Within r²SCAN+rVV10, a bilayer of α-In2Se3-type In2Te3 (fourfold side down) with its upper layer shifted 5/6 of the cell's long diagonal from AbBcA AcCbA stacking (sites lettered from the bottom, anions in capitals, AbBcA BaAcB is at 1/3) (remark: not checked against measurements; rough, as the gap is nearly or fully closed; a layer's own planes slip at some shifts, so it may keep its form only by symmetry) is found to have an energy relative to AbBcA BaAcB stacking of 61.80 meV per unit cell, an interlayer distance between facing atomic planes of 3.639 Å and a change in electrostatic potential from the bottom vacuum to the top vacuum of -1825.3 mV.